DFT results

When In2Se [P63/mmc] is calculated with r2SCAN+rVV10, the electrons per atom (filled shells, In 5s) is 1.4, the band centre from the Fermi level (filled shells, In 5s) is -5.04 eV, the electrons per atom (filled shells, In 5p) is 1.5, the electrons per atom (filled shells, Se 4p) is 4.4 and the band centre from the Fermi level (filled shells, Se 4p) is -3.92 eV.

We ran r2SCAN meta-GGA on Y2PdCu3Ge4 [P-4m2] and found that its electrons per atom (filled shells, Ge 4s) is 1.4, its band centre from the Fermi level (filled shells, Ge 4s) is -8.99 eV, its electrons per atom (filled shells, Ge 4p) is 3.1 and its band centre from the Fermi level (filled shells, Ge 4p) is -3.50 eV.

We ran r2SCAN meta-GGA on VTc [Pm-3m] and found that its electrons per atom (filled shells, V 3d) is 3.8, its band centre from the Fermi level (filled shells, V 3d) is -2.53 eV, its electrons per atom (filled shells, Tc 4d) is 6.2 and its band centre from the Fermi level (filled shells, Tc 4d) is -2.94 eV.

We ran r2SCAN+rVV10 on C10H8Cl4O6Pb [C2/c] and found that its electrons per atom (filled shells, Pb 6s) is 1.9, its band centre from the valence band top (filled shells, Pb 6s) is -4.96 eV, its electrons per atom (filled shells, Pb 6p) is 0.9, its band centre from the valence band top (filled shells, Pb 6p) is -3.46 eV, its electrons per atom (filled shells, H 1s) is 0.7 and its band centre from the valence band top (filled shells, H 1s) is -5.89 eV.

We ran r2SCAN+U on zinc chromite (ZnCr2O4) [P1] and found that its electrons per atom (filled shells, Zn 3d) is 9.9, its band centre from the valence band top (filled shells, Zn 3d) is -5.33 eV, its electrons per atom (filled shells, Cr 3d) is 4.1, its band centre from the valence band top (filled shells, Cr 3d) is -2.53 eV, its electrons per atom (filled shells, O 2p) is 5.1 and its band centre from the valence band top (filled shells, O 2p) is -4.05 eV.

We ran r2SCAN meta-GGA on Gd3Au7Sn3 [P63/m] and found that its electrons per atom (filled shells, Sn 5s) is 1.5, its band centre from the Fermi level (filled shells, Sn 5s) is -7.58 eV, its electrons per atom (filled shells, Sn 5p) is 3.0 and its band centre from the Fermi level (filled shells, Sn 5p) is -3.15 eV.

When MnCo [R-3m] is calculated with r2SCAN meta-GGA, the electrons per atom (filled shells, Mn 3d) is 5.7, the band centre from the Fermi level (filled shells, Mn 3d) is -2.91 eV, the electrons per atom (filled shells, Co 3d) is 7.7 and the band centre from the Fermi level (filled shells, Co 3d) is -2.91 eV.

When tetragonal Rb2KInF6 is calculated with r2SCAN meta-GGA, the electrons per atom (filled shells, Rb 4p) is 6.0, the band centre from the valence band top (filled shells, Rb 4p) is -6.89 eV, the electrons per atom (filled shells, K 3p) is 6.0, the band centre from the valence band top (filled shells, K 3p) is -8.93 eV, the electrons per atom (filled shells, In 5s) is 0.4 and the band centre from the valence band top (filled shells, In 5s) is -3.30 eV.

We ran r2SCAN+rVV10 on C19H18N2 [P-1] and found that its electrons per atom (filled shells, C 2p) is 2.8, its band centre from the valence band top (filled shells, C 2p) is -4.77 eV, its electrons per atom (filled shells, H 1s) is 0.7, its band centre from the valence band top (filled shells, H 1s) is -5.33 eV, its electrons per atom (filled shells, N 2p) is 3.5 and its band centre from the valence band top (filled shells, N 2p) is -3.51 eV.

When La3NiRh2In2Sn [Amm2] is calculated with r2SCAN meta-GGA, the electrons per atom (filled shells, La 5d) is 2.2, the band centre from the Fermi level (filled shells, La 5d) is -2.27 eV, the electrons per atom (filled shells, La 4f) is 0.2, the band centre from the Fermi level (filled shells, La 4f) is -1.53 eV, the electrons per atom (filled shells, Ni 3d) is 8.9 and the band centre from the Fermi level (filled shells, Ni 3d) is -1.62 eV.

We ran r2SCAN+rVV10 on Tl2US4 [Pbam] and found that its electrons per atom (filled shells, Tl 6s) is 1.9, its band centre from the valence band top (filled shells, Tl 6s) is -3.76 eV, its electrons per atom (filled shells, Tl 6p) is 0.9, its electrons per atom (filled shells, U 6d) is 2.8, its electrons per atom (filled shells, U 5f) is 2.8 and its band centre from the valence band top (filled shells, U 5f) is -1.33 eV.

We ran r2SCAN meta-GGA on MgCo3Al2 [P4/mmm] and found that its electrons per atom (filled shells, Co 3d) is 8.1, its band centre from the Fermi level (filled shells, Co 3d) is -1.52 eV, its electrons per atom (filled shells, Al 3p) is 2.4 and its band centre from the Fermi level (filled shells, Al 3p) is -3.93 eV.

When NaSn(CO3)(PO4) [P21/m] is calculated with r2SCAN meta-GGA, the electrons per atom (filled shells, Sn 5s) is 0.6, the band centre from the valence band top (filled shells, Sn 5s) is -7.89 eV, the electrons per atom (filled shells, Sn 5p) is 0.9, the band centre from the valence band top (filled shells, Sn 5p) is -5.59 eV, the electrons per atom (filled shells, C 2p) is 1.4 and the band centre from the valence band top (filled shells, C 2p) is -5.14 eV.

We ran r2SCAN+U on KSr2NpO5 [Immm] and found that its electrons per atom (filled shells, O 2p) is 5.0 and its band centre from the valence band top (filled shells, O 2p) is -2.89 eV.

We ran r2SCAN meta-GGA on Sr3Cu11 [Immm] and found that its electrons per atom (filled shells, Cu 3d) is 9.8 and its band centre from the Fermi level (filled shells, Cu 3d) is -3.00 eV.

We ran r2SCAN meta-GGA on AgIn4Sn4 [I-42m] and found that its electrons per atom (filled shells, Sn 5s) is 1.5, its band centre from the Fermi level (filled shells, Sn 5s) is -6.99 eV, its electrons per atom (filled shells, Sn 5p) is 2.5 and its band centre from the Fermi level (filled shells, Sn 5p) is -2.69 eV.

When C13H9ClFNO [Cc] is calculated with r2SCAN+rVV10, the electrons per atom (filled shells, C 2p) is 2.7, the band centre from the valence band top (filled shells, C 2p) is -4.63 eV, the electrons per atom (filled shells, H 1s) is 0.7, the band centre from the valence band top (filled shells, H 1s) is -5.73 eV, the electrons per atom (filled shells, O 2p) is 4.7 and the band centre from the valence band top (filled shells, O 2p) is -2.99 eV.

When LiNpSb2O8 [Cmmm] is calculated with r2SCAN+U, the electrons per atom (filled shells, Sb 5p) is 1.1, the band centre from the valence band top (filled shells, Sb 5p) is -5.14 eV, the electrons per atom (filled shells, O 2p) is 4.9 and the band centre from the valence band top (filled shells, O 2p) is -2.93 eV.

When C18H14CuN8 [P-1] is calculated with r2SCAN+rVV10, the electrons per atom (filled shells, Cu 3d) is 9.2, the band centre from the valence band top (filled shells, Cu 3d) is -1.95 eV, the electrons per atom (filled shells, C 2p) is 2.7, the band centre from the valence band top (filled shells, C 2p) is -4.80 eV, the electrons per atom (filled shells, N 2p) is 3.8 and the band centre from the valence band top (filled shells, N 2p) is -3.82 eV.

We ran r2SCAN meta-GGA on L10 CoPt [P4/mmm] and found that its electrons per atom (filled shells, Co 3d) is 7.6, its band centre from the Fermi level (filled shells, Co 3d) is -2.76 eV, its electrons per atom (filled shells, Pt 5d) is 9.0 and its band centre from the Fermi level (filled shells, Pt 5d) is -3.81 eV.

We ran r2SCAN meta-GGA on BiScO4 [Cmmm] and found that its electrons per atom (filled shells, Bi 6s) is 1.0, its band centre from the valence band top (filled shells, Bi 6s) is -8.91 eV, its electrons per atom (filled shells, Bi 6p) is 1.1, its band centre from the valence band top (filled shells, Bi 6p) is -4.18 eV, its electrons per atom (filled shells, Sc 3d) is 1.1 and its band centre from the valence band top (filled shells, Sc 3d) is -2.55 eV.

When Ag2GeTeO6 [P-31c] is calculated with r2SCAN meta-GGA, the electrons per atom (filled shells, Ag 4d) is 9.9, the band centre from the valence band top (filled shells, Ag 4d) is -1.54 eV, the electrons per atom (filled shells, Ge 4s) is 0.6, the band centre from the valence band top (filled shells, Ge 4s) is -8.55 eV, the electrons per atom (filled shells, Ge 4p) is 0.9 and the band centre from the valence band top (filled shells, Ge 4p) is -5.61 eV.

When KAgHgCl4 [P21/m] is calculated with r2SCAN+rVV10, the electrons per atom (filled shells, Cl 3p) is 5.6 and the band centre from the valence band top (filled shells, Cl 3p) is -2.10 eV.

We ran r2SCAN+rVV10 on C13H9ClO2 [P-1] and found that its electrons per atom (filled shells, Cl 3p) is 5.1 and its band centre from the valence band top (filled shells, Cl 3p) is -2.79 eV.